Computed values

| Crystal | Case | Theory | Remark | ⁶⁷Zn NMR quadrupolar coupling parameter C_Q [MHz] |
|---|---|---|---|---|
| a-InGaZnO4 (cooling rate 3 K/ps) | Zn atom (bonded to 4 O; 3.61 Å from the defect) at an O vacancy (charge 0; the missing O was bonded to 2 Ga and 1 Zn; nearest metals Ga at 1.4 Å, Zn at 1.4 Å, Ga at 2.1 Å, Zn at 3.5 Å and Zn at 3.6 Å) | HSE06 on r2SCAN geometries | such values missed their lab check; a learned potential made the glass | 27.2 |